DFT results

Formula, Space group, Functional, ΔH_mix relative to Li₂TaNbO₆ (R3) and Ag₂TaNbO₆ (R3) [meV per atom]
NbTaAgLiO₆, "R3, #146", WC, 19.00